* SrBiBO4 in C2/m: DFT-r2SCAN hole mass (harmonic mean over directions) 4.023 m_e
* NbPd2Al in P4/mmm: DFT-HSE06 elastic Debye temperature 382.6 K
* TaCu5 in P-62m: r2SCAN+SOC volume 13 Å³/atom
* Ti2B in R3m: DFT-r2SCAN formation energy -0.5 eV/atom
* Zn5S3SeTe in Imm2: Stillinger-Weber (force field) bulk modulus 89 GPa
* ReO3-type CaZrF6, under biaxial strain of +1.6% in the (001) plane: DFT-PBEsol static dielectric constant 6
* VBiO5 in C2/c, under biaxial strain of -0.75% in the (001) plane: DFT-r2SCAN (remark: without LO-TO splitting) highest zone-center phonon frequency 903 cm-1
* ordered In0.5Ga0.25Al0.25As in R3m, lattice parameters set to In2GaAlP4 values: DFT-HSE06 calculated band gap 1.3 eV
* In2O3 in Pbcn, under biaxial strain of +3% in the (001) plane: PBE0 calculated smallest direct gap 2.929 eV; vs experiment: unstrained In2O3 (cubic, Ia-3): band gap = 2.8 eV (direct)
* YHfPt4Ga2 in P-6m2: DFT (LDA) density of states within about 0.2 eV of the Fermi level 0.482 states/eV per atom
* SrZn2 in I41/amd: DFT-PBEsol density of states within about 0.2 eV of the Fermi level 0.728 states/eV per atom, Drude plasma energy (mean over directions) 4.747 eV, Drude plasma energy (in the basal plane) 4.879 eV, Drude plasma energy (along c) 4.470 eV, resistivity times mean free path, ρλ (mean over directions) 12.78 10⁻¹⁶ Ω m², resistivity times mean free path, ρλ (in the basal plane) 12.00 10⁻¹⁶ Ω m²
* RbScGeCl6 in P312, under biaxial strain of -1.5% in the (10-10) plane: DFT-PBEsol lowest optical phonon at the zone centre (negative if imaginary) 22.06 cm⁻¹
* SrCuGe2 in R-3m: BEEF-vdW volume 22 Å³/atom
* Pb2SnSe2Te in P-3m1, +1.5% biaxial strain in the (10-10) plane: DFT-PBEsol volume 30 Å³/atom
* ordered Mg0.2Zn0.8Se0.8Te0.2 in Cm: r2SCANh+SOC calculated band gap 2.2 eV
* Au2In3Sn in P-4m2: PET-OMat-S (machine-learned potential) formation energy -0.2 eV/atom